Calculated properties

Cd<sub>3</sub>S<sub>2</sub>Se (P3m1), Cl<sub>Se</sub> (site 2 of 2), 25% Cl / revPBE+D3(BJ) (remark: doubtful) / net spin magnetic moment per cell 0.166 Bohr magnetons / max. atomic spin moment m<sub>s</sub> 0.026 Bohr magnetons
α-SnS (Pnma), Ga substituting for Sn, 12.5% Ga / r²SCAN (remark: doubtful: the moment doesn't fit the electron count, so bands are partly filled on this k-mesh) / net spin magnetic moment per cell 0.873 Bohr magnetons / max. atomic spin moment m<sub>s</sub> 0.258 Bohr magnetons
BaSrHfTiO<sub>6</sub> (F-43m), V<sub>Ba</sub>[0], 40-atom cell / GGA-PBE (remark: doubtful: the moment doesn't fit the electron count, so bands are partly filled on this k-mesh) / net spin magnetic moment per cell 0.540 Bohr magnetons / max. atomic spin moment m<sub>s</sub> 0.025 Bohr magnetons
LaTaO4 (C2/c), neutral La vacancy, 24-atom cell / r²SCAN / net spin magnetic moment per cell 3 Bohr magnetons / max. atomic spin moment m<sub>s</sub> 0.507 Bohr magnetons